Simulation summary

MnPt₃ (Pm3̄m), with the lattice vectors of MnCo₃ / r2SCAN meta-GGA / mean nearest-neighbour distance: 2.420 Å / average distance from the Pt site to its 12 nearest neighbors: 2.420 Å
Al₃AsSb₂ (Imm2), with the lattice vectors of Ga₃AsSb₂ / DFT (PBE) / mean nearest-neighbour distance: 2.560 Å / average distance from the Al site to its 4 nearest neighbors: 2.627 Å
ZrPtS₄ (P2/m), under biaxial strain of +1.6% in the (100) plane, other dimensions fixed / PBE+D3(BJ) / mean nearest-neighbour distance: 2.457 Å / shortest bond length from Zr to its first coordination sphere: 2.559 Å / d_max from Zr to its first coordination shell: 2.568 Å
GdGa2AlO6 (R3), +1.5% uniaxial strain along [0001], other dimensions held / DFT (PBEsol) / mean nearest-neighbour distance: 1.952 Å / shortest bond length from Gd to its first coordination sphere: 2.208 Å / d_max from Gd to its first coordination shell: 2.471 Å
Pb2SSe (P4/nmm), +1.5% biaxial strain in the (001) plane, other dimensions held / r2SCAN meta-GGA / mean nearest-neighbour distance: 3.002 Å / shortest bond length from S to its first coordination sphere: 2.959 Å / d_max from S to its first coordination shell: 3.085 Å
TiSnF8, sheet, +2% biaxial strain in its plane / DFT (PBE) / mean nearest-neighbour distance: 1.900 Å / out-of-plane distance between the outermost atoms: 3.789 Å / shortest bond length from F to its first coordination sphere: 1.779 Å / d_max from F to its first coordination shell: 2.132 Å
monoclinic LiYO₂, -3.6% strain along the [010] axis, no transverse cell relaxation / DFT (PBEsol) / mean nearest-neighbour distance: 1.942 Å / shortest bond length from Y to its first coordination sphere: 2.173 Å / d_max from Y to its first coordination shell: 2.316 Å
Heusler Ni₂MnSn, under biaxial strain of +1.6% in the (111) plane, other dimensions fixed / DFT (PBEsol) / mean nearest-neighbour distance: 2.575 Å / shortest bond length from Sn to its first coordination sphere: 2.591 Å / d_max from Sn to its first coordination shell: 2.614 Å
In2GaTe3, sheet / DFT (PBEsol) / mean nearest-neighbour distance: 2.691 Å / out-of-plane distance between the outermost atoms: 5.754 Å / length of lattice vector a: 4.201 Å / b-axis length: 21.83 Å / average distance from the Te site to its 3 nearest neighbors: 2.781 Å
Li2SrMgAsPO8 (P3), on the lattice of Li2BaMgAsPO8 / DFT (PBEsol) / mean nearest-neighbour distance: 1.788 Å / average distance from the Sr site to its 12 nearest neighbors: 2.863 Å
BaSi₂ (P4₁32), with the lattice vectors of SrSi₂ / DFT (PBEsol) / mean nearest-neighbour distance: 2.664 Å / average distance from the Ba site to its 8 nearest neighbors: 3.272 Å
TiMo₂SnS₈ (C2/m), under biaxial strain of +1.6% in the (001) plane, other dimensions fixed / r2SCAN meta-GGA / mean nearest-neighbour distance: 2.439 Å / shortest bond length from S to its first coordination sphere: 2.412 Å / d_max from S to its first coordination shell: 2.625 Å
V2O5, sheet, -0.75% biaxial strain in its plane / DFT (PBE) / mean nearest-neighbour distance: 1.699 Å / out-of-plane distance between the outermost atoms: 7.166 Å / shortest bond length from V to its first coordination sphere: 1.574 Å
GaS, atomically thin sheet / DFT (PBEsol) (remark: doubtful) / mean nearest-neighbour distance: 2.327 Å / shortest bond length from Ga to its first coordination sphere: 2.327 Å
Ti5Sn3 (P63/mcm), +2.4% biaxial strain in the (0001) plane, other dimensions held / DFT (PBE) / mean nearest-neighbour distance: 2.798 Å / shortest bond length from Sn to its first coordination sphere: 2.824 Å / d_max from Sn to its first coordination shell: 3.274 Å
Sr₂GaNbO₆ (P4/mmm), under +3.6% shear between [100] and [001] / DFT (PBEsol) / mean nearest-neighbour distance: 2.090 Å / shortest bond length from O to its first coordination sphere: 1.943 Å / d_max from O to its first coordination shell: 2.025 Å